First-principles data

With r2SCAN+SOC, we obtain for the (110) surface plane of CuAuSn in F-43m, cubic (6.4 Å slab) (remark: doubtful) a density of electronic states g(E) within roughly 0.2 eV on either side of the Fermi level of 0.363 states/eV per atom.
With HSE06, we obtain for the (100) surface of Mg5Sb in Cmmm (8.9 Å film) (remark: doubtful: the k-mesh, or the interpolation on it, may be too coarse) a density of electronic states g(E) within roughly 0.2 eV on either side of the Fermi level of 0.359 states/eV per atom.
Calculations on the (001) surface plane of Hf$_6$Fe$_5$Ni in Immm, orthorhombic (13.2 Å slab) with HISS yield a density of electronic states g(E) within roughly 0.2 eV on either side of the Fermi level of 0.472 states/eV per atom.
With PBEsol, we obtain for the (110) surface plane of TiNbMo$_2$ in Fm-3m, cubic (6.7 Å slab) a density of electronic states g(E) within roughly 0.2 eV on either side of the Fermi level of 1.159 states/eV per atom.
With HISS, we obtain for the (100) surface plane of IrSi in P2$_1$/c, monoclinic (16.8 Å slab) a density of electronic states g(E) within roughly 0.2 eV on either side of the Fermi level of 0.173 states/eV per atom.
Calculations on the (010) surface plane of Sr$_2$Cu in Pnma, orthorhombic (4.3 Å slab) with PBEsol yield a density of electronic states g(E) within roughly 0.2 eV on either side of the Fermi level of 0.706 states/eV per atom.
With LDA, we obtain for the (010) surface plane of Fe$_3$B in Pnma, orthorhombic (6.5 Å slab) a density of electronic states g(E) within roughly 0.2 eV on either side of the Fermi level of 0.955 states/eV per atom, a spin polarization near E$_F$ of -25.12 % and a largest atomic spin magnetic moment of 2.409 μ_B.
With HISS, we obtain for the (110) surface plane of Ir$_2$PdGa$_3$ in P4/mmm, tetragonal (10.3 Å slab) a density of electronic states g(E) within roughly 0.2 eV on either side of the Fermi level of 0.242 states/eV per atom.
With r2SCAN, we obtain for the (10-10) surface plane of Au$_5$Cu in P-62m, hexagonal (12.7 Å slab) a density of electronic states g(E) within roughly 0.2 eV on either side of the Fermi level of 0.258 states/eV per atom.
With PBEsol, we obtain for the (100) surface of Ti2Mo2N3 in I4/mmm (8.4 Å film) a density of electronic states g(E) within roughly 0.2 eV on either side of the Fermi level of 0.499 states/eV per atom.
With vdW-DF3-opt2, we obtain for the (10-10) surface plane of Zr$_2$RuGa$_3$ in P6$_3$/mmc, hexagonal (13.5 Å slab) a density of electronic states g(E) within roughly 0.2 eV on either side of the Fermi level of 0.857 states/eV per atom.
Calculations on Ta$_4$Ru$_5$Zn in P4/mmm, tetragonal with r2SCAN+SOC (remark: doubtful) yield a density of electronic states g(E) within roughly 0.2 eV on either side of the Fermi level of 0.784 states/eV per atom.
Calculations on the (110) surface plane of Zr$_2$PdGa in P4/mmm, tetragonal (10.7 Å slab) with WC yield a density of electronic states g(E) within roughly 0.2 eV on either side of the Fermi level of 0.879 states/eV per atom.
With PBEsol, we obtain for the (110) surface of ScVFe2 in P4/mmm (4.1 Å film) (remark: doubtful) a density of electronic states g(E) within roughly 0.2 eV on either side of the Fermi level of 0.988 states/eV per atom, a spin polarization near E$_F$ of -20.68 % and a largest atomic spin magnetic moment of 1.589 μ_B.
Calculations on the (100) surface plane of FePt in C2/m, monoclinic (17.3 Å slab) with PBEsol yield a density of electronic states g(E) within roughly 0.2 eV on either side of the Fermi level of 0.818 states/eV per atom, a spin polarization near E$_F$ of -49.40 % and a largest atomic spin magnetic moment of 2.935 μ_B.
With PBEsol, we obtain for the (100) surface plane of Ti$_4$CO$_5$ in C2/m, monoclinic (12.2 Å slab) a density of electronic states g(E) within roughly 0.2 eV on either side of the Fermi level of 0.349 states/eV per atom.
With HSE12s, we obtain for Pt4Ni3Ga in I4/mmm a density of electronic states g(E) within roughly 0.2 eV on either side of the Fermi level of 0.202 states/eV per atom, a spin polarization near E$_F$ of -7.58 % and a largest atomic spin magnetic moment of 1.518 μ_B.
With TM, we obtain for the (11-20) surface plane of YbHgSn in P6$_3$mc, hexagonal (9.6 Å slab) (remark: doubtful: the cells may differ in a second way, such as a distortion that only some of them made, so their differences needn't come from the stated change) a density of electronic states g(E) within roughly 0.2 eV on either side of the Fermi level of 0.539 states/eV per atom.
Calculations on the (110) surface plane of AuPb$_3$ in I-42m, tetragonal (8.5 Å slab) with HSE12s (remark: doubtful) yield a density of electronic states g(E) within roughly 0.2 eV on either side of the Fermi level of 0.522 states/eV per atom.
With BEEF-vdW, we obtain for the (11-20) surface plane of Ta$_4$C$_2$N in R-3m, rhombohedral (7.8 Å slab) a density of electronic states g(E) within roughly 0.2 eV on either side of the Fermi level of 0.596 states/eV per atom.
Calculations on the (100) surface plane of SrRh$_2$Zn$_2$ in I4/mmm, tetragonal (6.4 Å slab) with r2SCAN+D3(BJ)-ATM yield a density of electronic states g(E) within roughly 0.2 eV on either side of the Fermi level of 0.813 states/eV per atom.
With vdW-DF3-opt2, we obtain for the (010) surface plane of Sc$_2$HfPd$_3$Ge$_3$ in Amm2, orthorhombic (17.4 Å slab) a density of electronic states g(E) within roughly 0.2 eV on either side of the Fermi level of 0.613 states/eV per atom.
Calculations on Ga4N2PAs in Cm with r2SCAN yield a density of electronic states g(E) within roughly 0.2 eV on either side of the Fermi level of 0.086 states/eV per atom.
With r2SCAN+D3(BJ)-ATM, we obtain for the (110) surface of MgSc3Pd2 in P4/mmm (4.7 Å film) a density of electronic states g(E) within roughly 0.2 eV on either side of the Fermi level of 0.959 states/eV per atom.